First-principles data

When InP (P42/mnm) is calculated with HSE06 hybrid DFT, the high-frequency dielectric constant is 8.42, the refr. index is 2.90, the linear birefringence is 0.027, the below-bandgap Fresnel reflectance is 0.237 and the electronic part of the polarisability (αel) is 9.12 Å³ per formula unit. Experimentally, InP (F-43m) has a refractive index of 3.1 (approximate). Experimentally, InP (zincblende, F-43m) has an electronic permittivity of 9.61 (from oscillator fit, infrared reflectance).
When La4Ga6O15 (Ima2) is calculated with r2SCAN meta-GGA, the maximum longitudinal piezoelectric coefficient e33* is 0.70 C/m2, the largest longitudinal piezoelectric charge coefficient is 10.2 pC/N, the highest piezoelectric d constant for shear deformation is 25.8 pC/N, the absolute value of the hydrostatic piezoelectric charge coefficient is 1.0 pC/N, the piezoelectric voltage constant g33 maximized over crystal orientation is 51.0 mV m/N and the largest squared thickness coupling factor is 1.3 %.